compound, space group, system, theory, result
Bi2Te3-type In2Te3, R-3m, "Cd substituting for In, 1 in 14", HISS, density of states within about 0.4 eV of the Fermi level 0.221 states/eV per atom
monoclinic BiSb₃S₂Se₄, "Pm, monoclinic", -, r2SCAN+D3(BJ), formation energy -0.32 eV per atom
monoclinic TaMo₃S₄Te₄, "Pm, monoclinic", "substitutional Bi impurity at the Te site (site 3 of 4), 1/8 substitution", r2SCAN+rVV10, lattice constant a 5.826 Å; lattice constant b 3.347 Å; lattice constant c 13.81 Å; mean distance from the doped site to its 3 nearest neighbours 2.928 Å; change in volume per atom 0.091 %
double perovskite Ba₂CdWO₆, -, "substitutional Ga impurity at the Cd site, 1/4 substitution", r²SCAN, lattice constant a 8.281 Å; mean distance from the doped site to its 6 nearest neighbours 2.097 Å; change in volume per atom -2.895 %